CaLaAgF6 [P-6] by r²SCAN => energy of formation -3.66 eV per atom